Simulation summary

Task: estimate the r2SCAN+SOC result for the In_{Zr} defect in WC-type zirconium monotelluride (sublattice concentration 1/18) (remark: doubtful: it includes the strain energy of another functional's geometry).
Answer: substitution energy 2.96 eV

Q: What does GAM give for a (001) slab of LaCaSi2 [Cmcm] (9.8 Å thick film)?
A: The density of states within about 0.2 eV of the Fermi level is 0.634 states/eV per atom.

Task: estimate the PET-MAD-S 1.6 (machine-learned potential) result for Si substituting for In (site 3 of 3) in In4Ga3AlN8 [Cmm2] (1 in 8).
Answer: substitution energy -2.47 eV

Task: estimate the r2SCAN+D3(BJ) result for a (001) slab of CuSrO4 [P-1] (12.2 Å thick film).
Answer: surface energy 0.80 J/m2

Task: estimate the PBEsol result for the (110) surface of V2Sn [I4/mmm] (4.6 Å film).
Answer: surface energy 1.55 J/m2

Task: estimate the r²SCAN result for a (110) slab of AlNiPt2Co2 [P4mm] (7.6 Å thick film).
Answer: largest spin moment on one atom 2.287 μB

Task: estimate the HSE06 result for NiCo [R-3m] (remark: doubtful: the run may have ended in a false, metastable or unconverged electronic or spin state).
Answer: density of states within about 0.2 eV of the Fermi level 0.470 states/eV per atom, spin polarisation near the Fermi level -56.88 % and largest spin moment on one atom 2.115 μB
Measurements on NiCo (Fm-3m) find an ordered moment of 1.8 μB (for Co, neutron diffraction).

Q: What does mTASK give for Sc8C2TeSeS2 [C2/m]?
A: The density of states within about 0.4 eV of the Fermi level is 0.488 states/eV per atom.

Task: estimate the MACE-MPA-0 (machine-learned potential) result for the neutral As_{P} defect (site 2 of 4) in Ga2PAs [P1] (32-atom supercell, referenced to the pure elements).
Answer: formation energy 0.12 eV

Task: estimate the r2SCAN+rVV10 result for a (110) slab of gallium-III (18.0 Å thick film).
Answer: density of states within about 0.2 eV of the Fermi level 0.366 states/eV per atom

Task: estimate the r²SCAN result for the neutral V_{Si} defect (site 1 of 3) in SiGe [C2] (simulation box of 30 atoms).
Answer: mean outward shift of the defect site's first shell of neighbours -0.246 Å and largest shift of a host atom 0.373 Å

Q: What does PET-OMat-S (machine-learned potential) give for GaIrSc [P-62m]?
A: The elastic constant C44 is 52.26 GPa, the Poisson's ratio (Hill average) is 0.393, the longitudinal speed of sound in a polycrystal is 4.157 km/s, the transverse speed of sound in a polycrystal is 1.744 km/s and the elastic Debye temperature is 226.9 K.

Q: What does vdW-DF-C09 give for the (100) surface of YPt2Cu2 [I4/mmm] (7.5 Å film)?
A: The work function is 3.91 eV.

Q: What does HSE06 give for the neutral Ta_{Zn} defect in Zn2Pd9Ta [P4/mmm] (simulation box of 48 atoms)?
A: The density of states within about 0.4 eV of the Fermi level is 0.387 states/eV per atom.

Task: estimate the r²SCAN result for In3AgAu2YCa2 [Amm2].
Answer: lattice constant a 3.880 Å, lattice constant b 13.67 Å, lattice constant c 7.928 Å, density 8.020 g/cm³, mean distance to the nearest neighbour 2.944 Å and shortest distance between two atoms 2.843 Å

Q: What does PET-OMat-S (machine-learned potential) give for ZrHf2Ba3P6 [C2/m]?
A: The transverse speed of sound in a polycrystal is 2.757 km/s and the elastic Debye temperature is 312.2 K.

Task: estimate the TASK result for the neutral H_{i} defect in Nb2Te [P4/nmm] (simulation box of 24 atoms).
Answer: density of states within about 0.4 eV of the Fermi level 0.558 states/eV per atom

Task: estimate the rVV10 result for Al2Mg2Se3Te2 [P-3m1] (remark: doubtful: two programs disagree under rVV10).
Answer: hole mass (harmonic mean over directions) 1.448 m_e

Task: estimate the HSE06 result for a (110) slab of Ga4Ag5 [I4/mmm] (14.0 Å thick film).
Answer: work function 4.32 eV

Task: estimate the r²SCAN result for a neutral Sr vacancy in SrMg2Pd [Cmcm] (32-atom cell).
Answer: density of states within about 0.4 eV of the Fermi level 0.507 states/eV per atom

Q: What does HISS give for a (11-20) slab of RuFrF6 [R-3m] (8.1 Å thick film)?
A: The electron affinity is 5.68 eV.

Q: What does PBEsol give for the Mg_{Mn} defect (6-fold site) in Mn3Cr3Te8 [R-3m] (sublattice concentration 1/6)?
A: The substitution energy is -1.52 eV.

Q: What does PET-OMat-S (machine-learned potential) give for the neutral V_{As} defect in Rh2AsBi [P2_1/c] (32-atom supercell, referenced to the pure elements)?
A: The formation energy is 2.51 eV.

Task: estimate the r2SCAN+SOC result for a (100) slab of PdTa [P4/nmm] (4.9 Å thick film).
Answer: density of states within about 0.2 eV of the Fermi level 0.945 states/eV per atom